Computed values

NdSbTe [P4/nmm] | r2SCAN+rVV10 | avg. Bader vol. (Nd) 20.5 Å3 | avg. Bader vol. (Sb) 30.9 Å3 | avg. Bader vol. (Te) 37.6 Å3
Cu2Ag2AuZn2 [C2/m] | r2SCAN | G 33.6 GPa | E-modulus 92.4 GPa | Poisson's ratio (μ) 0.38 | density 10.8 g/cm^3 | bulk modulus 123 GPa | universal elastic anisotropy (AU) 2.2